DFT results

DFT (r2SCAN) predicts that interstitial B at the C core of the 90° Shockley partial in CSi [F-43m, No. 216] (Burgers vector 1/6⟨112⟩, line along ⟨110⟩, glide plane (111), core structure: glide set, with the double-period reconstruction, one defect per 12.3 Å of line) (remark: this method missed its lab check in Si) has a defect–dislocation binding energy at E_F = E_V + 0.52 eV, positive for attraction of 3.99 eV and a defect–dislocation binding energy at E_F = E_V + 1.72 eV, positive for attraction of 6.14 eV.